Calculated properties

crystal  symmetry  case  functional  remark  result
α-tungstia  P4/nmm  -0.5% biaxial strain in the (100) plane  PW91  doubtful: it includes the strain energy of another functional's geometry  E_strained − E_unstrained 5.204 meV/atom
MgPb  P4/mmm  +3.6% biaxial strain in the (001) plane, other dimensions held  GGA-PBE  doubtful  E_strained − E_unstrained 17.52 meV/atom
NbHf3O8  P-4m2  -2% biaxial strain in the (001) plane  GGA-PBE  doubtful  E_strained − E_unstrained 16.02 meV/atom
SiO2  P6222  -2% biaxial strain in the (0001) plane  PBE+D3(BJ)  -  E_strained − E_unstrained 4.075 meV/atom; avg. in-plane stress (+ = tension) -2.336 GPa
MoSSe  P-3m1  +1.5% uniaxial strain along [0001]  GFN1-xTB (tight binding)  doubtful: it relaxed to a cell whose proportions differ from the given one's by over 8%  E_strained − E_unstrained 0.878 meV/atom; uniaxial stress σ (positive in tension) 0.937 GPa
Ni5Co4Fe2Mn  Pmmm  +3.6% uniaxial strain along [001], other dimensions held  MACE-MPA-0 (machine-learned potential)  -  E_strained − E_unstrained 11.08 meV/atom; uniaxial stress σ (positive in tension) 8.597 GPa
Ba3HfTi2O9  Pmm2  +1.6% biaxial strain in the (001) plane, other dimensions held  GGA-PBE  -  E_strained − E_unstrained 7.320 meV/atom; avg. in-plane stress (+ = tension) 5.436 GPa
boron subphosphide  R-3m  +2% biaxial strain in the (10-10) plane, other dimensions held  GGA-PBEsol  -  E_strained − E_unstrained 10.73 meV/atom; avg. in-plane stress (+ = tension) 9.578 GPa
Zr2HfCo6Si6  C2/m  -1.6% biaxial strain in the (001) plane  CHGNet 0.3.0 (machine-learned potential)  -  E_strained − E_unstrained 4.132 meV/atom; avg. in-plane stress (+ = tension) -3.181 GPa
ordered Hf0.625Zr0.375N  Cm  -3% uniaxial strain along [010], other dimensions held  GGA-PBEsol  doubtful  E_strained − E_unstrained 17.24 meV/atom
ordered W0.5Mo0.5Se2  P-6m2  +4.5% biaxial strain in the (0001) plane  r²SCAN+rVV10  -  E_strained − E_unstrained 55.69 meV/atom; avg. in-plane stress (+ = tension) 9.041 GPa
Bi3SbTe6  R3m  +1% biaxial strain in the (001) plane  PET-OMat-S+D3(BJ) (machine-learned potential)  -  E_strained − E_unstrained 0.980 meV/atom; avg. in-plane stress (+ = tension) 0.470 GPa
ordered Bi2S1.5Te1.5  R3m  +3% biaxial strain in the (001) plane  PBE+D3(BJ)  -  E_strained − E_unstrained 12.41 meV/atom; avg. in-plane stress (+ = tension) 2.208 GPa
ordered Ge0.5Si0.5O2  Cmmm  +2% biaxial strain in the (001) plane  GGA-PBEsol  -  E_strained − E_unstrained 8.725 meV/atom; avg. in-plane stress (+ = tension) 7.959 GPa
TiSiC2  P3m1  -1% biaxial strain in the (11-20) plane  MACE-MPA-0+D3(BJ) (machine-learned potential)  -  E_strained − E_unstrained 2.257 meV/atom; avg. in-plane stress (+ = tension) -3.166 GPa
indium mononitride  -  -1.2% biaxial strain in the (0001) plane  SCAN  -  E_strained − E_unstrained 5.652 meV/atom; avg. in-plane stress (+ = tension) -3.944 GPa